Computed values

compound & system & theory & remark & result \\
\hline
amorphous mixed oxide of indium, gallium and zinc in the atomic proportions 10:1:1 & O atom (bonded to 4 In; 3.59 Å from the defect) at an O vacancy holding one H (charge +1; as H on metal; the missing O was bonded to 4 In; nearest metals In at 2.0 Å, In at 2.3 Å, In at 2.6 Å, In at 2.7 Å and Ga at 3.4 Å) & HSE06 on r2SCAN geometries & such values missed their lab check; a learned potential made the glass & oxygen-17 quadrupolar coupling C_Q 2.43 MHz \\
amorphous In-Ga-Zn oxide (In:Ga:Zn = 2:1:3) & O atom (bonded to 1 In and 3 Zn; 3.59 Å from the defect) at an O vacancy (charge +2; the missing O was bonded to 1 In, 1 Ga and 2 Zn; nearest metals Zn at 2.1 Å, Zn at 2.2 Å, In at 2.4 Å, Ga at 2.5 Å and In at 3.0 Å) & r2SCAN & such values missed their lab check; a learned potential made the glass & oxygen-17 quadrupolar coupling C_Q -1.54 MHz; EFG tensor asymmetry 0.46 \\
amorphous mixed oxide of indium, gallium and zinc in the atomic proportions 4:1:1 & O atom (bonded to 3 In; 2.56 Å from the defect) at interstitial H (charge +1; as a hydroxyl; nearest metals In at 2.6 Å, Zn at 2.6 Å, In at 2.7 Å, In at 2.8 Å and Ga at 3.2 Å) & HSE06 on r2SCAN geometries & such values missed their lab check; a learned potential made the glass; the sign means little, as η is near 1 & oxygen-17 quadrupolar coupling C_Q 5.87 MHz \\
amorphous InGaZnO4 with a low mass density of 4.75 g cm⁻³ & O atom (bonded to 2 In, 1 Ga and 1 Zn; 2.86 Å from the defect) at an O vacancy holding one H (charge +1; as H on metal; the missing O was bonded to 2 In and 1 Ga; nearest metals Ga at 1.8 Å, In at 2.3 Å, In at 2.4 Å, Ga at 3.3 Å and Zn at 3.4 Å) & HSE06 on r2SCAN geometries & such values missed their lab check; a learned potential made the glass & oxygen-17 quadrupolar coupling C_Q 1.16 MHz \\